Calculated properties

We ran HSE on selenium on the arsenic site in As2 Ga3 In1 P2 in Amm2 (substituted fraction x = 1/8) (remark: doubtful: it includes the strain energy of another functional's geometry) and found that its substitution energy is 0.67 eV.

When gallium on the antimony site in La5 Sb3 in P6_3/mcm (substituted fraction x = 1/12) is calculated with LAK, the D(E) averaged from about 0.4 eV below to about 0.4 eV above EF is 0.960 states/eV per atom.

When In4 P1 Sb3 in R3m is calculated with r2SCAN+SOC, the D(E) averaged from about 0.4 eV below to about 0.4 eV above EF is 0.044 states/eV per atom.

When zinc on the indium site in Ca5 In2 in C2/c (substituted fraction x = 1/8) is calculated with r²SCAN, the substitution energy is 1.29 eV.

We ran r²SCAN on the neutral krypton interstitial in strontium lutetium oxide (SrLu2O4) in Cmcm (simulation box of 28 atoms) and found that its largest displacement of a host atom is 1.902 Å.

When Ga3 O2 Sc9 in P-3m1 is calculated with r²SCAN, the D(E) averaged from about 0.4 eV below to about 0.4 eV above EF is 0.838 states/eV per atom.

When the Co3 Fe1 Ni3 (0001) surface in P6_3/m (t_film = 10.0 Å) is calculated with GGA-PBEsol, the theoretical VBM–CBM gap is 0.00 eV.

When the Mo5 Sc1 (010) surface in Cmmm (t_film = 9.6 Å) is calculated with HISS, the D(E) averaged from about 0.2 eV below to about 0.2 eV above EF is 0.929 states/eV per atom.

We ran MACE-MPA-0+D3(BJ) (machine-learned potential) on antimony selenide bromide (SbSeBr) in P3m1 and found that its incompressibility is 19 GPa.

We ran r²SCAN on yttrium dialuminide (YAl2) in I4_1/amd and found that its D(E) averaged from about 0.4 eV below to about 0.4 eV above EF is 0.486 states/eV per atom.

When sulfur on the nitrogen site (next to 3 Mo and 2 Zr) in Mo1 N2 Zr1 in P-6m2 (substituted fraction x = 1/16) is calculated with rMS-RPBEl, the D(E) averaged from about 0.4 eV below to about 0.4 eV above EF is 0.435 states/eV per atom.

Experiment gives undoped GaN (wurtzite, P63mc) a band gap of 3.39 eV (298 K). We ran r2SCAN+SOC on hafnium on the gallium site in rocksalt gallium mononitride in Fm-3m (substituted fraction x = 1/27) and found that its theoretical maximum gap around the Fermi energy is 1.300 eV and its theoretical E_LUMO − E_HOMO is 0.000 eV.